free sheet of graphene, one impact of a neutral 15 eV Ar atom, incident along the normal, aimed at a point 0.1 Å from the highest C atom, on a line that passes 0.10 Å from C at the top and 1.36 Å from C at the top, slab at 0 K by r2SCAN molecular dynamics (remark: not checked against measurements; one trajectory, not a mean) => outgoing kinetic energy of the scattered argon projectile 0.93 eV, final-to-initial energy ratio of scattered Ar 6.2 %, polar exit angle θ_f of scattered Ar, measured from the normal 0 degrees, scattering angle θ of reflected argon (from the direction of incidence) 180 degrees